Compound	Space group	Theory	ΔE_f [eV per atom]
Tl2(OH)Cl	P2_1/m, no. 11	vdW-DF-cx	-0.90